Computed values

Within hybrid DFT (HSE06), a Si dangling bond with three N back-bonds plus an added F atom near the interface between Si3N4 and the polar faces of GaN (interface 2 between GaN (N face, (000-1)) and amorphous Si3N4, 5.1 Å into the Si3N4) (remark: one site in one model; the site was built around H, so may be tight; a lower structure may be missing; not checked against measurements) is found to have an EB for F relative to F_i 4.7 Å into a-Si3N4 (EF at GaN VBM, EB > 0 bound) of 3.90 eV, a binding energy of F referenced to interstitial F (4.7 Å into the amorphous Si3N4), Fermi energy at mid-gap of GaN, positive = bound of 3.89 eV and a fluorine binding energy relative to the interstitial 4.7 Å inside amorphous Si3N4, with the Fermi level at the GaN conduction band minimum (positive if bound) of 1.99 eV.